Simulation summary

[r2SCAN] amorphous InGaZnO₄ quenched at 270 K/ps, O atom (neighbours Ga at 1.92 Å (which has 4 O), Zn at 1.96 Å (4 O), Zn at 2.07 Å (4 O), Zn at 2.08 Å (4 O); 2.9 Å from the defect) at an O vacancy (charge +2; the missing O was bonded to 2 In and 2 Zn; nearest metals In at 2.4 Å, Zn at 2.4 Å, In at 2.4 Å, Zn at 2.5 Å and Zn at 3.2 Å) (remark: such values missed their lab check; a learned potential made the glass): NQCC C_Q for ¹⁷O = -3.17 MHz, asymmetry parameter of the nuclear quadrupole interaction = 0.53